Calculated properties

According to r²SCAN+rVV10, one Ti atom on free-standing monolayer h-BN with a six-atom hole (one ring) whose 6 rim atoms each carry one H (where it lands) has a minimum Ti–H distance of 2.30 Å.